{"compound": "monoclinic Bi3SbSe3Te3", "space_group": "Cm", "system": "Hf_Bi defect (site 2 of 3), 1 in 9", "method": "HSE06+D3(BJ)", "energy of substitution [eV]": -1.83}
{"compound": "trigonal In6N3PAs2", "space_group": "P31m", "system": "(10-10) surface plane, 11.5 Å film", "method": "r2SCAN+D4", "EA [eV]": 4.65}
{"compound": "Mg5PdZn2", "space_group": "Fmmm", "system": "Cu substituting for Pd, 1 in 4", "method": "rev-vdW-DF2", "remark": "doubtful: it includes the strain energy of another functional's geometry", "energy of substitution [eV]": 1.38}
{"compound": "triclinic Ag3RbBr6", "space_group": "P1", "method": "GGA-PBEsol", "bulk modulus B [GPa]": 14}